Computed values

With LDA, we obtain for Ce-alloyed polar Pca2₁ HfO₂ with Ce on 12.5% of cation sites (in-plane cell vectors of the polar phase's (001) plane scaled by 0% biaxial strain, own orientation of lowest energy, one special quasi-random Hf₂₈Ce₄O₆₄ cell) (remark: not checked against measurements) a pseudocubic lattice parameter, shortest axis of 5.032 Å, a bpc (apc ≤ bpc ≤ cpc) of 5.061 Å and a longest pseudocubic lattice constant of 5.218 Å.
With binary-encounter-Bethe (BEB) theory on G0W0 levels//ωB97X-D3(BJ), we obtain for gaseous MoO2H (name: hydridodioxomolybdenum) (remark: not checked against measurements) an electron-impact total ionization cross section (TICS) at 70 eV of 8.23 Å², an electron-impact total ionization cross section (TICS) at 100 eV of 8.28 Å², an electron-impact total ionization cross section (TICS) at 200 eV of 6.96 Å², an electron-impact total ionization cross section (TICS) at 500 eV of 4.29 Å² and an electron-impact total ionization cross section (TICS) at 1000 eV of 2.65 Å².
With harmonic transition-state theory on optB88-vdW//rev-vdW-DF2, we obtain for Rh–ring bond cleavage in adsorbed Rh(cyclo[C(CHCH₃)CHCHCHCH]) on Rh(100), giving Rh* and cyclo[C(CHCH₃)CHCHCHCH]* (remark: the same calculation in rev-vdW-DF2 missed its lab check on barriers; an adsorbate's ring lies on the surface, and has nearly left its metal; DFT didn't follow the whole path) a log10 of the forward rate coefficient in s⁻¹ at 200 °C of 6.6, a log10 of the forward rate coefficient in s⁻¹ at 300 °C of 7.6 and a log10 of the forward rate coefficient in s⁻¹ at 400 °C of 8.4.
Calculations on the band of the torsion of OH bonded to Si (one mode per cell) at the reacting site before the step O-HfI3* + NH3 → O-HfI2(NH2)* + HI (earlier: HfI4 binds at O-H and loses I as HI) on α-cristobalite SiO2(101) with 4.9 single silanols per nm² (1.6 nm² cell) with PBEsol (remark: not checked against measurements) yield an infrared band strength per cell for out-of-plane polarisation of 0.3 km/mol.
With binary-encounter-Bethe (BEB) theory on Hartree-Fock orbitals with an ωB97M-V threshold, we obtain for gaseous GaCl(AsH3) (name: (arsine)chlorogallium) (remark: this method missed its lab check) a total electron ionization (EI) cross-section maximum of 11.8 Å².
Calculations on the band of the Ge-H stretch of GeH bonded to Ge and two Si (one mode per cell) at the reacting site after the step GeH4(g) → GeH3* + H* (at two bonded surface atoms (bare Ge and bare Ge)) on H-terminated Si(110) (apart from the reaction site) (cell area 1.3 nm²) with rev-vdW-DF2 (remark: the product may have lower forms) yield a mean length of the bonds involved in the stretch of 1.557 Å.
Calculations on N on C's site near the interface of nitrided SiO2 on the polar faces of 4H-SiC (3.8 Å from interface 1 into the 4H-SiC, Si-face (0001) 4H-SiC in contact with nitrided SiO₂) with HISS (remark: one site in one model; one charge is only metastable; the same calculation in HSE06 missed its lab check) yield a position of the +1/0 charge transition level relative to the valence-band maximum of 4H-SiC of 3.89 eV.
Calculations on interstitial hydrogen in PbZrO₃ [Pbam] with r2SCAN with HSE06 band edges (remark: a lower state may be missing; a further charge may be stable; the carriers may be the host's own) yield a highest thermodynamically stable charge state of 1 e and a lower limit of the stable charge states of -1 e.
With r2SCAN+rVV10, we obtain for CF4 adsorbed on Ge(100)-(2×1), with one Cl on each dimer atom (coverage 0.78 per nm², intact) an E_def(surface) of 0.00 eV, an adsorbate strain energy (distortion/interaction analysis) of 0.00 eV, an adsorbate-surface interaction energy relative to the deformed fragments of -0.15 eV, a nonlocal vdW term of the adsorption energy of -0.11 eV, an adsorption-induced change in zero-point energy of 0.01 eV and a highest harmonic wavenumber of the adsorbate of 1240 cm^-1.
With PBEsol, we obtain for the band of the O-H stretch of OH bonded to Al and Hf (one mode per cell) at the reacting site after the step O-H* + AlMe3 → O-AlMe2* + CH4 on hydroxylated monoclinic HfO2(-111), with 2.3 terminal OH and 2.3 bridging OH per nm² (1.3 nm² cell) (remark: the product may have lower forms) a mean length of the bonds involved in the stretch of 0.977 Å.
With ωB97M-V//r2SCAN+rVV10, we obtain for the ligand transfer F* + BCl3 → Cl* + BFCl2, which hands Cl to a top La atom (originally bonded to 9 F; already with 2 Cl in place of as many F) on LaF₃(0001) facet (1.33 nm² surface cell) (remark: r2SCAN+rVV10 missed its lab check on barriers; other bonds change too; the saddle may be that of another motion) a barrier height measured from the adsorbed state of 0.31 eV, an apparent activation barrier relative to the separated reactants of -1.02 eV and a reverse barrier from the adsorbed products of 0.22 eV.
Calculations on an N atom (in C2H6N; bonded to 2 C, and to In of the surface) of the adsorbed product of the step Ti(NMe2)4 → Ti(NMe2)3* + NMe2* on clean InP(110) slab (adsorption density 0.68 nm⁻²) with HSE06 ΔSCF on r2SCAN+rVV10 geometries (remark: its lab check passed, but had no case like this; the product may have lower forms) yield a N 1s binding energy (referenced to the vacuum level of the adsorbate-free surface, calibrated to one measured line) of 401.77 eV.